amorphous HfO2 with 6.7 OH per nm², H2O adsorbed on a full inhibitor layer of 1-hexyne (bound by BuCCH + OH* → C6H9* + H2O; 5.0 per nm²), 1.19 nm² cell by r²SCAN+rVV10 (remark: one patch of a glass that a learned potential made; the reference surface relaxed to a lower form) -> shortest distance from the molecule's O to the surface's Hf 2.35 angstrom, shortest distance from the molecule's H to the surface's O 1.76 angstrom, q_Bader of the adsorbed molecule -0.01 e